Compound  Case  Method  Remark  Result
surface-hydroxylated m-HfO<sub>2</sub>(-111) (2.3 OH_t and 2.3 OH_br per nm²)  S atom (bonded to H and C, and to Hf of the surface; donating an H bond to O) of intact adsorbed HexSH, areal coverage of 0.76 per square nanometer  r2SCAN+rVV10  -  bond length S-H 1.37 Å; bond length S-C 1.83 Å; bond length S-Hf (to the surface) 2.82 Å; hydrogen-bond length from H to its acceptor (donated to O) 1.90 Å; height above the adsorbate-free surface's top heavy atom 0.9 Å
(111)-oriented CoSi<sub>2</sub> with a bare surface ending in the atomic planes Si, Co, Si  S atom (in SH; bonded to H, and to Si and Co of the surface) of reacted H2S (split into SH (on Co and Si) and H (on Co)), areal coverage of 0.91 per square nanometer  r2SCAN+rVV10  other products may be lower  bond length S-H 1.36 Å; bond length S-Si (to the surface) 2.21 Å; bond length S-Co (to the surface) 2.31 Å; height above the adsorbate-free surface's top heavy atom 1.7 Å